Formula  System  Theory  Remark  Diagonal component of the surface stress tensor along the 5.09 Å cell edge (tension positive) [N/m]  Diagonal component of the surface stress tensor perpendicular to the 5.09 Å lattice vector (tension taken as positive) [N/m]  Magnitude of the shear component of the surface stress along the 5.09 Å axis [N/m]
free-standing (011) slab of monoclinic (P21/c) HfO2 with 8 cation layers  3 O adsorbed as peroxide per 37 Å² cell on each surface  r2SCAN+rVV10  not checked against measurements  -1.72  1.18  0.72